Calculated properties

According to r²SCAN, Sr2ScTaO6 (space group P4/mmm) (remark: doubtful) has a hole mass (harmonic mean over directions) of 1.541 m_e. At the GGA-PBEsol level, Sr2TiTaO6 (space group P4/mmm) ((001)-plane biaxial strain: +1.5%) shows a strain normal to the (001) plane of -0.750 %.